According to PBEsol on r2SCAN+rVV10 geometries, a free-standing (112) film of 8 cation layers cut from tetragonal (P42/nmc) ZrO2 (indexed on a 3.6 × 3.6 × 5.2 Å cell, with 1 × (O replaced by 2 Cl) on each face per 37 Å² cell) (remark: not checked against measurements) has a parent bulk phase energy with the monoclinic (P21/c) bulk set to zero of 78.7 meV per cation.
At the LDA on r2SCAN+rVV10 geometries level, a free-standing (110) film of 8 cation layers cut from tetragonal (P42/nmc) HfO2 (indexed on a 3.6 × 3.6 × 5.2 Å cell, with 2 × (O replaced by 2 F) on each face per 26 Å² cell) (remark: not checked against measurements) shows a parent bulk phase energy with the monoclinic (P21/c) bulk set to zero of 114.6 meV per cation.